Within RPBE//rev-vdW-DF2, SiH3N(CH3)2 on CsCl-type RuSi(110) terminated by both Ru and Si (remark: the same calculation in rev-vdW-DF2 missed its lab check on binding energies) is found to have a ΔG_ads (harmonic approximation, 200 °C, 10 Pa) of 0.56 eV, a ΔG_ads (harmonic approximation, 300 °C, 10 Pa) of 0.86 eV and a ΔG_ads (harmonic approximation, 400 °C, 10 Pa) of 1.15 eV.
Within RPBE//rev-vdW-DF2, the reaction Al(CH3)Cl2* → AlCl2* + CH3* on Mo(321) is found to have a forward barrier E_a,fwd, referenced to the adsorbed reactant of 0.37 eV and an apparent activation energy relative to the gas-phase reactant of -1.45 eV.
nitrogen-doped Hf0.5Zr0.5O2, monoclinic P21/c polymorph, 3.12% anion-site substitution, 1.56% of O sites vacant as compensation (on a (001) polar-phase template at +2% epitaxial strain, in its own energetically favored orientation, one Hf16Zr16O61N2 quasirandom configuration) was studied in r2SCAN+rVV10, where its mean net Bader charge of Hf equals 2.70 e, its mean net Bader charge of Zr equals 2.67 e, its mean net Bader charge of O equals -1.35 e and its mean net Bader charge of N equals -1.74 e.
A Ga atom (neighbours O at 1.81, 1.85 and 1.87 Å; nearest metal Ga at 3.10 Å; 1.8 Å from the defect) with the most spin in its sphere at an O vacancy (charge +1; the missing O was bonded to 1 In, 1 Ga and 2 Zn; nearest metals Ga at 1.8 Å, Zn at 2.1 Å, Zn at 2.1 Å, In at 2.7 Å and In at 3.2 Å) in amorphous InGaZnO4 was studied in LAK on r2SCAN geometries (remark: not checked against measurements; a learned potential made the glass; the isotropic part lacks core polarization; this form is never the stable one in HSE06), where its ⁶⁹Ga Fermi-contact hyperfine constant equals 1226 MHz, its smallest-magnitude ⁶⁹Ga A-tensor principal value equals 1167 MHz, its ⁶⁹Ga hyperfine tensor eigenvalue of second-largest magnitude equals 1169 MHz and its principal ⁶⁹Ga hyperfine coupling constant of largest magnitude equals 1342 MHz.
Within scalar-relativistic PBE0, the isolated neutral Kr–Te diatomic system (ΔE = E_pair − ΣE_atom, lowest electronic state identified) (remark: not checked against measurements) is found to have an interatomic potential energy U(r) at r = 3.5 Å of 0.044 eV and an interatomic potential energy U(r) at r = 3.75 Å of 0.010 eV.
Within r2SCAN+rVV10, Al0.67Sc0.33N:P (wurtzite, 8.33% of anion sites substituted) (cell and ions relaxed to zero stress, single Al32Sc16P4N44 SQS cell) is found to have a static k value perpendicular to the c-axis at fixed strain of 10.42 and a static k value along c at fixed strain of 13.91.
Within DFT (LDA), rutile TiO2 with 1 Ca for Ti and 1 O vacancy in 12 formula units (lowest arrangement found, stress-free, space group Pm, the ideal rutile cell's axes a ≤ b) (remark: not checked against measurements; the rutile cell is partly reconstructed; the rutile cell can't hold a distortion that may lower it; functionals disagree on whether it's polar; the cell is polar, so this may be a frozen ferroelectric's response; undoped rutile TiO2 comes out much too soft; includes local shifts around the defects) is found to have an ionic dipole moment per unit volume from formal charges of 16.6 μC/cm2.
Within RPBE, the Mo-on-Ru substitutional defect at a CsCl-type RuAl Σ5 (310)[001] symmetric tilt CSL boundary (boundary loaded with 1.18 solute atoms per nm²) (remark: not checked against measurements) is found to have an energy of segregation from the same kind of site in bulk RuAl to the most stable site (negative if bound) of -1.13 eV.
gaseous SnMe2F2 (name: difluorodimethyltin) was studied in binary-encounter-Bethe (BEB) theory on Hartree-Fock orbitals with an ωB97M-V threshold (remark: not checked against measurements), where its electron-impact total ionization cross section (TICS) at 12 eV equals 0.112 Å², its electron-impact total ionization cross section (TICS) at 15 eV equals 0.509 Å², its electron-impact total ionization cross section (TICS) at 20 eV equals 2.35 Å², its electron-impact total ionization cross section (TICS) at 30 eV equals 5.77 Å², its electron-impact total ionization cross section (TICS) at 50 eV equals 9.01 Å² and its electron-impact total ionization cross section (TICS) at 70 eV equals 10.0 Å².
Within DFT (r2SCAN), a Ga atom (neighbours O at 1.81, 1.84 and 1.90 Å; nearest metal Ga at 2.73 Å; 1.64 Å from the defect) with the most spin in its sphere at an O vacancy (charge +1; the missing O was bonded to 2 Ga and 1 Zn; nearest metals Ga at 1.6 Å, Ga at 1.8 Å, Zn at 2.5 Å, Ga at 3.4 Å and Zn at 3.5 Å) in amorphous oxide with a metal composition of In:Ga:Zn = 1:3:6 (remark: a learned potential made the glass; this form is never the stable one in HSE06) is found to have a s-orbital spin population in the atom's PAW sphere of 0.050 electrons, a p-electron spin moment of the atom within its PAW sphere of 0.088 electrons and a d-orbital spin population in the atom's PAW sphere of 0.013 electrons.
A free-standing 1.71 nm thick (0001) film of Ru in P63/mmc (8 atomic layers, with 7.9 H atoms/nm² adsorbed in an ordered layer on the top face, 300 K, current along [11-20]) was studied in RPBE on rescaled r2SCAN geometries (remark: not checked against measurements), where its width-normalized ballistic conductance at ΔE_F = -0.2 eV equals 29.3 G₀/nm, its width-normalized ballistic conductance at ΔE_F = -0.1 eV equals 29.6 G₀/nm, its width-normalized ballistic conductance at ΔE_F = +0.1 eV equals 30.7 G₀/nm and its width-normalized ballistic conductance at ΔE_F = +0.2 eV equals 33.5 G₀/nm.
Within RPBE on rescaled rev-vdW-DF2 geometries, the Al-terminated (001) surface of θ-CuAl2 with one first-layer Al atom replaced by O (oxygen relaxes away from the ideal site) (remark: the same calculation in rev-vdW-DF2 missed its lab check on pure metals; metastable, as the impurity lies lower away from the site) is found to have a substitution energy of O for Al (O referenced to gas-phase H2O minus H2, Al to solid Al) of -0.39 eV and an E_seg (vs. equivalent site 4.7 Å deep, negative when this site is preferred) of -0.28 eV.
Within scalar-relativistic CCSD(T), the isolated neutral Si–Zr diatomic system (ΔE = E_pair − ΣE_atom, lowest electronic state identified) (remark: not checked against measurements) is found to have an interatomic potential energy U(r) at r = 0.6 Å of 622.9 eV, an interatomic potential energy U(r) at r = 0.7 Å of 381.1 eV, an interatomic potential energy U(r) at r = 0.8 Å of 249.5 eV, an interatomic potential energy U(r) at r = 0.9 Å of 167.6 eV, an interatomic potential energy U(r) at r = 1 Å of 110.5 eV and an interatomic potential energy U(r) at r = 1.1 Å of 71.98 eV.
Within ωB97M-V//ωB97X-D3(BJ), In(OH)3⁻(g) → In(OH)2⁻(g) + OH(g) (remark: not checked against measurements) is found to have an E_diss at 0 K of 2.42 eV.
the aqueous cleavage of the Si-O bond of Si(OSiH3)2(CH3)-OSiH3 (a cluster model of a low-k organosilicate) by HCl (3 further explicit waters, etchant at 1 mol/L, its parts already together, direct path with no adduct) was studied in r2SCAN-D4/SMD//B3LYP-D4 (remark: this method missed its lab check), where its Gibbs free energy of the reactant complex relative to the separated reactants at 25 °C equals 34.0 kJ mol⁻¹, its Gibbs energy at 25 °C of the activated complex (formation of Si–Cl, rupture of Si–O, 2 hydrogen transfers) taking the separated reactants as zero equals 101.2 kJ mol⁻¹ and its relative free energy of the product complex (PC) at 25 °C, with the sum of the isolated reactants set to zero equals 78.2 kJ mol⁻¹.
Within r2SCAN+rVV10 on r2SCAN geometries, an interstitial La in organosilicate glass (SiCOH) with CH2 making up a quarter of the inter-silicon bridges (defect charge +2, E_F at mid-gap, mean over cells (lowest-energy site in each)) (remark: not checked against measurements; the glass is a bond-switching model) is found to have a formation energy in the La-rich limit (bulk La reference) of 0.45 eV and an incorporation energy relative to an isolated La atom of -3.77 eV.
Interstitial F next to interstitial F in wurtzite GaN in P63mc (charge -1, spin 1/2, about Cs symmetry, nucleus: N with 4 Ga at 1.92 to 1.97 Å, 2.76 Å from the atom with the most spin) was studied in hybrid DFT (HSE06), where its atomic p spin population ρ_p (PAW sphere) equals 0.012 electrons.
S replacing O (S_O) in B4 ZnO (charge 0, atom: Zn with 3 O at 1.96 to 1.97 Å and 1 S at 2.24 Å, 2.2 Å from the defect) was studied in PBEsol ΔSCF on r2SCAN geometries (remark: such values missed their lab check, which had only other elements), where its Zn 2p binding energy shift with respect to the pristine bulk equals 0.14 eV.
Within LDA + Kubo-Greenwood on PBEsol geometries, copper atoms randomly occupying aluminum lattice sites in IrAl in Pm-3m (c = 6.1/100 per lattice site, or 12% relative to Al sites only, static ions, directional average) (remark: not checked against measurements; the extrapolation to zero broadening is over 20% unsure; spin-orbit coupling, which is left out, would probably raise it) is found to have a residual electrical resistivity of 38.4 uOhm cm and a residual electrical resistivity normalized by defect concentration of 6.3 μΩ cm per % of sites.
Within PW6B95-D3(BJ)//ωB97X-D3(BJ), the silyl-transfer reaction IrCl(CO)3 + Si2H6 → Ir(SiH3)(CO)3 + SiH3Cl in the gas phase (remark: not checked against measurements) is found to have an enthalpy change from reactants to products at 298 K of -54.2 kJ mol⁻¹.
The step edge parallel to [1-10] between (110) terraces of MoSi2 (C11b structure, unreconstructed, one layer high, from the vicinal (2 2 -1) surface with terraces 15.6 Å wide, lowest-energy edge termination in PBEsol at midway chemical potentials, whose least coordinated atom is Si with 5 neighbours, with 1 more Si atom per period than the crystal and its terraces would have, for the Si atom with 5 neighbours within 3.13 Å) was studied in DFT (PBEsol), where its outward displacement from the bulk position normal to the vicinal surface equals -0.20 Å and its mean signed deviation of bond lengths from their bulk values equals -2.0 %.
Within DFT (r2SCAN), (Mg, Hf)-codoped Al0.67Sc0.33N in the rocksalt structure (2.08% and 2.08% of cation sites, respectively) (cell and ions relaxed to zero stress, single Al30Sc16HfMgN48 SQS cell) (remark: not checked against measurements) is found to have an a lattice parameter of 4.237 Å.
Sc–ligand bond breaking in Sc(CH3C(CH2)CH3)Br2* to produce ScBr2* + CH3C(CH2)CH3* on the Al/Sc-terminated Al3Sc(111) slab was studied in r2SCAN+rVV10//rev-vdW-DF2 (remark: this method puts whole depositions too far uphill), where its ΔE_r (each adsorbed species calculated separately) equals 0.47 eV.
Within rev-vdW-DF2, an ordered monolayer of the phosphonic acid C12H27O3P (R-PO(OH)2 → RPO3H* + ½ H2, R = dodecyl) on bare Ag(111) (4.63 molecules per nm², 1 per cell) (remark: this kind of calculation missed its lab check; such tilts were far too large) is found to have a chain tilt with respect to the substrate normal of 38 degrees.
Hf replacing Ca (Hf_Ca) in CaF2 in Fm-3m was studied in hybrid DFT (HSE06), where its zero-phonon line (ZPL) for hole capture at q = +1 equals 6.99 eV, its relaxation energy for hole capture in charge state +1 equals 1.65 eV, its average phonon energy for hole capture in charge state +1 equals 56 meV, its Huang–Rhys factor (lower bound) for hole capture in the +1 charge state equals 29.7, its classical hole capture barrier from the configuration coordinate diagram (initial charge +1) equals 4.32 eV and its photoluminescence peak energy for radiative recombination of a valence-band hole with the defect in charge state +1 equals 5.34 eV.
The reaction PH3(g) → PH2* + H* (dissociative adsorption) at neighbouring atoms of two dimers in one row (bare Si and bare Si) on clean Si(001)-2x1 (2.36 nm² surface cell) was studied in HSE06-D3(BJ)//r2SCAN+rVV10 (remark: not checked against measurements), where its precursor-state adsorption energy before reaction (negative = bound) equals -1.42 eV.
gaseous SnMe3(Me-amd) (name: (N,N'-dimethylacetamidinato)trimethyltin) was studied in binary-encounter-Bethe (BEB) theory on Hartree-Fock orbitals with an ωB97M-V threshold (remark: not checked against measurements), where its electron-impact ionisation rate coefficient for Maxwellian electrons at kT = 2 eV equals 9.3e-16 m³/s, its electron-impact ionisation rate coefficient for Maxwellian electrons at kT = 3 eV equals 6.2e-15 m³/s, its electron-impact ionisation rate coefficient for Maxwellian electrons at kT = 5 eV equals 3.7e-14 m³/s and its electron-impact ionisation rate coefficient for Maxwellian electrons at kT = 10 eV equals 1.9e-13 m³/s.
The reaction O-H* + Al(iBu)3 → O-Al(iBu)2* + isobutane (Al(iBu)3 = triisobutylaluminium) on methylated amorphous SiO2 with 2.8 Si-CH3/nm² and 1.4 OH/nm² (model of SiOCH) (1.45 nm² supercell) was studied in r2SCAN+rVV10 (remark: this method missed its lab check on barriers; one patch of a glass that a learned potential made; the slab may have a lower form), where its apparent activation energy relative to the separated reactants equals -1.00 eV.
gaseous SI⁺ (triplet, cation of: sulfur monoiodide) was studied in ωB97X-D3(BJ), where its ZPE correction equals 0.032 eV and its ω_harm equals 517 cm-1.
Within r2SCAN+rVV10, Ce-doped tetragonal HfO2 (P42/nmc) with 37.5% of the cation sites substituted (cell and ions relaxed to zero stress, single Hf20Ce12O64 SQS cell) (remark: the tetragonal cell is distorted, and is tetragonal only on average) is found to have a mean BEC of Ce of 5.48 e, a mean BEC of Hf of 5.41 e and a mean BEC of O of -2.72 e.
an M-phase (P21/c) ZrO2 (001) film with 6 layers of metal ions and vacuum on both sides (H2O uptake: 2 per 27 Å² per face) was studied in r2SCAN+rVV10 (remark: not checked against measurements), where its average bond distance in metal layer 1 counting inward from the surface (mean of top and bottom) equals 2.147 Å, its average bond distance in metal layer 2 counting inward from the surface (mean of top and bottom) equals 2.140 Å and its average bond distance in metal layer 3 counting inward from the surface (mean of top and bottom) equals 2.142 Å.
Within ωB97X-D3(BJ), gaseous WCl(OH) (name: chloro(hydroxo)tungsten) (remark: a ground state's spin is unsure) is found to have a distance between the tungsten and chlorine atoms of 2.232 Å, a distance between the tungsten and oxygen atoms of 1.817 Å and a Cl–W–O angle of 179 degrees.